Computed values

Calculations on Bi2Ca(010) (space group #63) with r2SCAN+rVV10 yield an electron work function of 3.56 eV.
Calculations on a tetragonal KGa3 (112)/chalcopyrite CuAlTe2 (001) stack with r2SCAN+rVV10 yield a work of separation W_sep of 0.853 J/m^2, a smallest cross-interface atomic separation of 2.49 Å and an interface dipole potential of -1.98 eV.
With r2SCAN+rVV10, we obtain for a tetragonal Ta3B2 (110)/fcc Ag (111) stack a work of separation W_sep of 3.03 J/m^2, a smallest cross-interface atomic separation of 2.65 Å and a contact potential Vc of 0.452 eV.
Calculations on GaSe (0001) (P63/mmc) on trigonal SrGeTeO6 (0001) with r2SCAN+rVV10 with HSE06 band edges yield a valence band offset Ev(GaSe) − Ev(SrGeTeO6) of 0.648 eV and a conduction band offset Ec(GaSe) − Ec(SrGeTeO6) of -2.80 eV.
Calculations on a tetragonal WSi2 (110)/rhombohedral InSe (0001) stack with r2SCAN+rVV10 (remark: this method failed a lab check: work of separation) yield a work of separation W_sep of 0.653 J/m^2.
Calculations on a monoclinic Al2O3 (100)/orthorhombic KAuO2 (010) stack with r2SCAN+rVV10 yield a work of separation W_sep of 0.293 J/m^2, a smallest cross-interface atomic separation of 2.95 Å and an interface dipole potential of 0.607 eV.
Calculations on a cubic PbS (100)/cubic CdSe (110) stack with r2SCAN+rVV10 yield a work of separation W_sep of 0.512 J/m^2, a smallest cross-interface atomic separation of 2.62 Å and an interface dipole potential of -1.12 eV.
With r2SCAN+rVV10 with HSE06 band edges, we obtain for HfO2 (010) (Pbca) on vacancy-ordered double perovskite Cs2ZrCl6 (100) a valence band offset Ev(HfO2) − Ev(Cs2ZrCl6) of -0.274 eV and a conduction band offset Ec(HfO2) − Ec(Cs2ZrCl6) of 0.812 eV.
Calculations on GaN/In0.1875Al0.5625Ga0.25N, (10−10) orientation, at the in-plane lattice constant of GaN with HSE06+SOC yield a conduction band offset Ec(In0.1875Al0.5625Ga0.25N) − Ec(GaN) of 0.0605 eV, a calculated band gap of GaN of 3.22 eV and a calculated band gap of In0.1875Al0.5625Ga0.25N of 3.48 eV.
With r2SCAN+rVV10 with HSE06 band edges, we obtain for orthorhombic Si2N2O (010) on hexagonal BN (0001) a valence band offset Ev(Si2N2O) − Ev(BN) of -0.839 eV and a conduction band offset Ec(Si2N2O) − Ec(BN) of 0.295 eV.
With r2SCAN+rVV10 with HSE06 band edges, we obtain for cubic GaN (110) on trigonal SrMg2Bi2 (10-11) a valence band offset Ev(GaN) − Ev(SrMg2Bi2) of -2.24 eV and a conduction band offset Ec(GaN) − Ec(SrMg2Bi2) of 0.200 eV.
Calculations on a Pd (001)/PbWO4 (101) (scheelite structure) stack with r2SCAN+rVV10 with HSE06 band edges yield a Schottky barrier Φn of 2.36 eV.
Calculations on a tetragonal Ba2Nb5O9 (001)/cubic CdSe (110) stack with r2SCAN+rVV10 (remark: this method failed a lab check: work of separation) yield a work of separation W_sep of 0.676 J/m^2.
Calculations on cubic ZrIr3 (110)/cubic LaAlO3 (110) with r2SCAN+rVV10 with HSE06 band edges (remark: this method failed a lab check: a barrier's change between two metals on one substrate) yield a Schottky barrier Φn of 1.16 eV and a Schottky barrier Φp of 3.71 eV.
Calculations on a Ni (111)/Ga2O3 (11−20) (corundum structure) stack with r2SCAN+rVV10 yield an interlayer distance at the interface of 1.57 Å.
Calculations on a cubic AuZn (110)/monoclinic As2Se3 (010) stack with r2SCAN+rVV10 (remark: this method failed a lab check: work of separation) yield a work of separation W_sep of 0.551 J/m^2.